DFT results

TaW2Mo3 [P4/mmm]; LDA; density of states within about 0.4 eV of the Fermi level 0.507 states/eV per atom
orthorhombic Zr₄SiC₂ [Cmcm], boron at the carbon position (B_{C}), 1-in-8 replacement; HSE06; density of states within about 0.4 eV of the Fermi level 0.383 states/eV per atom
cubic RhPt₃ [Pm-3m], palladium at the platinum position (Pd_{Pt}), dopant: Pd, 16.7%; HSE06; density of states within about 0.4 eV of the Fermi level 1.165 states/eV per atom
Hf2TaSSe5, neutral Se vacancy (site 1 of 5) in a sheet, 27-atom cell; PBEsol (remark: doubtful); density of states within about 0.4 eV of the Fermi level 0.451 states/eV per atom
monoclinic TiTaC₂ [P2/m]; r²SCAN; density of states within about 0.4 eV of the Fermi level 0.273 states/eV per atom
monoclinic LiMgSc₈Ag₂Zn₄ [P2/m]; r²SCAN; density of states within about 0.4 eV of the Fermi level 0.817 states/eV per atom; energy of mixing from MgSc4AgZn2 and LiSc4AgZn2 in the R-3m structure -0.256 meV/atom
orthorhombic MgScPt₄Si₂ [Amm2], neutral platinum on the silicon site (Pt_{Si}) (6-fold site), calculated in a cell of 24 atoms; HSE06; density of states within about 0.4 eV of the Fermi level 0.293 states/eV per atom
rhombohedral Ti₂V₃Fe [R-3m], tungsten at the titanium position (W_{Ti}), 1-in-8 replacement; r²SCAN; density of states within about 0.4 eV of the Fermi level 0.753 states/eV per atom
hexagonal YSi₂, arsenic at the silicon position (As_{Si}), dopant: As, 12.5%; LDA; density of states within about 0.4 eV of the Fermi level 0.497 states/eV per atom
hexagonal TiW₂NbSe₈ [P-6m2], molybdenum at the tungsten position (Mo_{W}), 1-in-8 replacement; r²SCAN+rVV10 (remark: doubtful: the cells may differ in a second way, such as a distortion that only some of them made, so their differences needn't come from the stated change); density of states within about 0.4 eV of the Fermi level 0.317 states/eV per atom
monoclinic La₄CuO₇ [C2/m], hafnium at the lanthanum position (Hf_{La}) (8-fold site), 1-in-12 replacement; HSE12s; density of states within about 0.4 eV of the Fermi level 0.007 states/eV per atom
TiCr2 [Fd-3m]; SOGGA11; density of states within about 0.4 eV of the Fermi level 0.671 states/eV per atom
rhombohedral Mg₂ScAu₄Al [R-3m], neutral scandium on the magnesium site (Sc_{Mg}), calculated in a cell of 32 atoms; HSE06; density of states within about 0.4 eV of the Fermi level 0.300 states/eV per atom
tetragonal Sr₂Zn₇In [P-4m2]; PBEsol; density of states within about 0.4 eV of the Fermi level 0.479 states/eV per atom
CaAu8Al4 [C2/m], In substituting for Al, 1 in 8; r²SCAN; density of states within about 0.4 eV of the Fermi level 0.306 states/eV per atom
cubic Ni₃AuC [Pm-3m]; r²SCAN; density of states within about 0.4 eV of the Fermi level 0.840 states/eV per atom; spin polarisation near the Fermi level -16.35 %; largest spin moment on one atom 0.280 μB
monoclinic Sc₆As₂SeS [Pm]; r²SCAN; density of states within about 0.4 eV of the Fermi level 0.624 states/eV per atom; energy of mixing from Sc3AsSe and Sc3AsS in the P21/m structure 4.633 meV/atom
MnFe5 [P1]; HSE06; density of states within about 0.4 eV of the Fermi level 0.787 states/eV per atom
cubic CaLaZnIn [F-43m], cadmium at the indium position (Cd_{In}), 1-in-8 replacement; r²SCAN+SOC; density of states within about 0.4 eV of the Fermi level 0.533 states/eV per atom
hexagonal Sb2Te [P-3m1], Nb substituting for Sb (site 3 of 3), 1 in 24; OFR2; density of states within about 0.4 eV of the Fermi level 0.333 states/eV per atom
rhombohedral K₃Mn₂O₈ [R-3m]; LDA; density of states within about 0.4 eV of the Fermi level 0.515 states/eV per atom; spin polarisation near the Fermi level 40.91 %; largest spin moment on one atom 0.365 μB
rhombohedral Pb₂AsI [R3m]; AM05; density of states within about 0.4 eV of the Fermi level 0.104 states/eV per atom
monoclinic InGa₃N₂As₂ [Pm], neutral missing arsenic atom (V_{As}) (next to 4 Ga), calculated in a cell of 32 atoms; PBEsol; density of states within about 0.4 eV of the Fermi level 0.098 states/eV per atom
trigonal Hf₂NbC₃ [P-3m1], tantalum at the hafnium position (Ta_{Hf}), 1-in-8 replacement; HSE12s; density of states within about 0.4 eV of the Fermi level 0.200 states/eV per atom
hexagonal TiNbGaC [P6₃mc], neutral titanium on the niobium site (Ti_{Nb}), calculated in a cell of 32 atoms; vdW-DF2; density of states within about 0.4 eV of the Fermi level 0.365 states/eV per atom
triclinic Pt₄S₃Se₃Te₂ [P1], bismuth at the tellurium position (Bi_{Te}) (site 1 of 2), 1-in-4 replacement; MS-B86bl; density of states within about 0.4 eV of the Fermi level 0.325 states/eV per atom
A15 V₃Pd [Pm-3n]; PBEsol; density of states within about 0.4 eV of the Fermi level 1.338 states/eV per atom
tetragonal Ca₂Ir₄ZnP₃ [P-4m2], neutral missing iridium atom (V_{Ir}) (site 3 of 3), calculated in a cell of 30 atoms; r²SCAN+D3(BJ); density of states within about 0.4 eV of the Fermi level 0.331 states/eV per atom
hexagonal TaNbV₂N₄ [P-6m2], hafnium at the tantalum position (Hf_{Ta}), 1-in-4 replacement; HISS+SOC; density of states within about 0.4 eV of the Fermi level 0.200 states/eV per atom
monoclinic RuCu₂O₅ [C2/m]; OFR2; density of states within about 0.4 eV of the Fermi level 0.567 states/eV per atom
orthorhombic Au₂Ag [Fddd], magnesium at the silver position (Mg_{Ag}), 1-in-8 replacement; r²SCAN; density of states within about 0.4 eV of the Fermi level 0.280 states/eV per atom
tetragonal Sr₂Mg₃GaSn₄ [P-4m2], neutral missing tin atom (V_{Sn}) (site 3 of 3), calculated in a cell of 30 atoms; PBEsol; density of states within about 0.4 eV of the Fermi level 0.382 states/eV per atom